Within r2SCAN+rVV10, (1,3-cyclohexadiene)(p-cymene)ruthenium adsorbed on bare Mo(110) (1.12 nm² cell) (remark: crowded by its periodic images; the adsorbed molecule has a nearly broken bond) is found to have a minimum interatomic distance between Ru of the adsorbed molecule and Mo of the substrate surface of 2.44 Å, a minimum interatomic distance between C of the adsorbed molecule and Mo of the substrate surface of 2.17 Å, a maximum Ru-C bond strain in the molecule on adsorption of 66 % and a q_Bader of the adsorbed molecule of -1.90 e.